Simulation summary

crystal  symmetry  theory  result
SrSiV2O8  P-3  LDA+U  Voigt–Reuss–Hill shear modulus 41.80 GPa; polycrystalline Young's modulus (Hill) 96.06 GPa; elastic stiffness c11 81.73 GPa; elastic stiffness c12 -0.80 GPa; elastic stiffness c13 41.09 GPa
ordered AlSb0.5P0.5  P-4m2  r2SCAN  Voigt–Reuss–Hill shear modulus 40.50 GPa; polycrystalline Young's modulus (Hill) 101.8 GPa; highest Gamma-point phonon wavenumber of the calculated cell 387.2 1/cm; energy of mixing ΔE_mix (reference states: AlP and AlSb, both in space group F-43m) 77.56 meV/atom; Poisson's ratio (Hill) 0.257; longitudinal wave speed cL in a polycrystal 5.968 km/s